DFT results

crystal  symmetry  case  functional  remark  result  experiment
LaPdCu₂  Pnma  -  r²SCAN+rVV10  -  crystal density 8.43 g/cm3; formation energy ΔEcp relative to the most competing phases 79 meV atom⁻¹; cohesion energy 4.59 eV/atom; DOS at the Fermi level 0.61 per eV per atom  -
WFe₃C(110) surface  P4/mmm  -  r²SCAN  -  surface energy γ 2.23 J m⁻²  -
Fe₃Ni₃Sb₄  P4/mmm  -  r²SCAN+rVV10  -  calculated electronic band gap 0.00 eV  -
Cr₃OsO₆F₂  P2  -  r²SCAN+rVV10  -  highest magnetic moment on any atom 2.33 μ_B; magnetization 0.58 T; energy advantage of parallel spin alignment over the best alternative arrangement -127 meV per magnetic atom  -
chalcopyrite CuAlSe₂  I4̄2d  light: 450, lifetime: 1, gap: HSE06, bands: semilocal, shift: 0.34  AMSET (on r²SCAN's bands)  with an input set by hand  electron mobility in the cell 850.7 cm²/(V s); μh in the photovoltaic cell 65.8 cm²/(V s)  -
Zn₃CoTe₅  P2₁  -  r²SCAN+rVV10  -  calculated electronic band gap 0.00 eV  -
YZrFe₃Al  P6₃mc  -  r²SCAN  -  crystal density 6.36 g/cm3; formation energy ΔEcp relative to the most competing phases 71 meV atom⁻¹; cohesion energy 4.76 eV/atom; DOS at the Fermi level 0.36 per eV per atom  -
BeSiN₂  R3̄m  -  r²SCAN  -  E_form -0.84 eV/atom  -
Hf₂Pd  I4/mmm  spin-restricted  r²SCAN  -  bulk modulus B 144 GPa  -
LiGaI₄(010) surface  P2₁/c  -  r²SCAN+rVV10  -  surface energy γ 0.13 J m⁻²  -
FeSe  P4₂/mnm  -  r²SCAN  -  bulk modulus B 53 GPa  FeSe (P4/nmm): bulk modulus 31 GPa (high-resolution neutron powder diffraction)
beta-Ge₃N₄  -  -  a learned potential, Reuss's bound at 300 K, on a structure that the potential relaxed and DFT didn't  -  MLIP-predicted bulk modulus (Reuss average) at room temperature 202.1 GPa  bulk modulus 218 GPa (β)